First-principles data

formula, theory, remark, "adsorption energy at the step's foot, from the free atom (negative if bound) [eV]"
Ti adatom at a close-packed Ni(100) step, r²SCAN+rVV10, this method missed its lab check on metal adatoms, -5.764
a single Sb adatom at an A step (with a square microfacet) of Ag(111), r²SCAN+rVV10, not checked against measurements, -3.636
isolated Sn adatom at the B-type step (triangular microfacet) on Ir(111), DFT (PBEsol), the same calculation in r2SCAN+rVV10 missed its lab check on metal adatoms, -5.842
Bi adatom at a close-packed V(110) step, DFT (PBEsol), "the same calculation in r2SCAN+rVV10 missed its lab check on metal adatoms; the adatom is metastable, as it's lower once it enters or rearranges the surface", -5.128